Simulation summary

Calculations on a surface O atom (bonded to 2 Ir, and to Ru of the adsorbate; 0.4 Å above the adsorbate-free surface's top heavy atom) beside the adsorbed product of the step RuCp2 → Ru(C5H5)* + C5H5* on Ir(111)-(2×2) with 0.25 ML of O in fcc sites (adsorbate coverage of 0.98 per nm²) with RPBE ΔSCF on r²SCAN+rVV10 geometries (remark: its lab check passed, but had no case like this; the product may have lower forms) yield an O 1s core-level binding energy relative to E_F (calibrated against one experimental peak) of 529.95 eV.